CuNi4FeS8 in F-43m / MACE-MPA-0 (machine-learned potential) / v_L (polycrystal) 6.026 km/s / S-wave velocity of the polycrystalline material 3.165 km/s / Θ_D (elastic) 425.6 K